WO3 (Pm-3m), -3% axial strain in the [111] direction by PET-MAD-S 1.6 (machine-learned potential) -> softest optical mode frequency at q = 0 (negative if unstable) -245.1 1/cm
InSe, sheet by DFT (r2SCAN) -> softest optical mode frequency at q = 0 (negative if unstable) 39.72 1/cm
hcp Pd (P63/mmc), -2% equibiaxial strain in (10-10) by PET-OMAD-S (machine-learned potential) -> softest optical mode frequency at q = 0 (negative if unstable) 74.31 1/cm
half-Heusler YNiBi by DFT (PBEsol) -> softest optical mode frequency at q = 0 (negative if unstable) 152.1 1/cm
Ta3Si (Pm-3n), in the V3Si lattice by PET-OMat-S (machine-learned potential) -> softest optical mode frequency at q = 0 (negative if unstable) 133.7 1/cm
WMoS2Te2 (P-6m2), +1% axial strain in the [0001] direction by PBE+D3(BJ) -> softest optical mode frequency at q = 0 (negative if unstable) 32.65 1/cm
Se (P3121) by optB88-vdW -> softest optical mode frequency at q = 0 (negative if unstable) 115.9 1/cm
Sc6InAlN8 (Pmmm) by PET-OMat-S+D3(BJ) (machine-learned potential) -> softest optical mode frequency at q = 0 (negative if unstable) 123.5 1/cm
IrRu3Si4 (Pm) by PET-OMat-S (machine-learned potential) -> softest optical mode frequency at q = 0 (negative if unstable) 106.5 1/cm
Ag3Sn (I4/mmm) by DFT (PBEsol) -> softest optical mode frequency at q = 0 (negative if unstable) 88.87 1/cm
Cd7S3Se2Te2 (Imm2) by SevenNet-l3i5 (machine-learned potential) -> softest optical mode frequency at q = 0 (negative if unstable) 24.09 1/cm
TiRhAl (P3m1) by MACE-MPA-0 (machine-learned potential) -> softest optical mode frequency at q = 0 (negative if unstable) 72.05 1/cm
YInAl2N4 (R3m) by PET-OMAD-S+D3(BJ) (machine-learned potential) -> softest optical mode frequency at q = 0 (negative if unstable) 102.0 1/cm
RbCuAlN2 (P-4m2) by PET-OMat-S (machine-learned potential) -> softest optical mode frequency at q = 0 (negative if unstable) 44.90 1/cm
MoAsBr (R3m), pressurized to 2 GPa by DFT-LDA -> softest optical mode frequency at q = 0 (negative if unstable) 151.6 1/cm
ordered Zr0.5Ti0.5O2 (Cmmm), -0.8% equibiaxial strain in (100) by DFT (PBE) -> softest optical mode frequency at q = 0 (negative if unstable) -173.2 1/cm, relative permittivity εr (electronic contribution, averaged over directions) 6.422, static refractive index n(0) averaged over directions 2.534 [measured: Zr0.5Ti0.5O2 (Pbcn): refractive index = 2.2 (film, at 500 nm)]
SbSBr (Pnma), +2.25% biaxial strain in the (001) plane by PBE+D3(BJ) -> softest optical mode frequency at q = 0 (negative if unstable) 23.70 1/cm, relative permittivity εr (electronic contribution, averaged over directions) 8.532, static refractive index n(0) averaged over directions 2.921
Sr3TiRu2O9 (Cmmm) by SevenNet-0 (machine-learned potential) -> softest optical mode frequency at q = 0 (negative if unstable) -55.38 1/cm
AlBNP (P3m1), -1% equibiaxial strain in (0001) by DFT (PBE) -> softest optical mode frequency at q = 0 (negative if unstable) 185.4 1/cm, relative permittivity εr (electronic contribution, averaged over directions) 7.370, static refractive index n(0) averaged over directions 2.715
PtSeTe (P3m1), pressurized to 1 GPa by vdW-DF2 (remark: doubtful: it relaxed to a cell whose proportions differ from the given one's by over 8%) -> softest optical mode frequency at q = 0 (negative if unstable) 113.4 1/cm
ScNi2Se3F (P-6m2) by PET-OMat-S (machine-learned potential) -> softest optical mode frequency at q = 0 (negative if unstable) 64.19 1/cm
ZnCr2O4 (Fd-3m), +2.4% equibiaxial strain in (001) by rigid-ion Morse (force field) (remark: not the ground state) -> softest optical mode frequency at q = 0 (negative if unstable) 144.9 1/cm
Li2TaAsO6 (R-3) by MACE-MPA-0+D3(BJ) (machine-learned potential) -> softest optical mode frequency at q = 0 (negative if unstable) -78.74 1/cm
LiSbTa2N4 (I-4m2) by PET-MAD-S 1.6 (machine-learned potential) -> softest optical mode frequency at q = 0 (negative if unstable) 100.9 1/cm